1. α-cristobalite SiO<sub>2</sub>(101) surface with 4.9 single silanol groups per nm², band of the skeletal bend at CH bonded to two C and Hf (the lower in wavenumber of 2 such; 2 modes per cell) at the reacting site before the step O-Hf(C5H5)(OH)2* + H2O → O-Hf(OH)3* + CpH (earlier: HfCp(NMe2)3 binds at O-H and loses NMe2 as HNMe2, then H2O replaces the grafted group's NMe2 with OH, releasing HNMe2 (twice)), 1.6 nm² cell: r²SCAN+rVV10 (remark: not checked against measurements) infrared intensity (per cell, field normal to the surface) 0.4 km/mol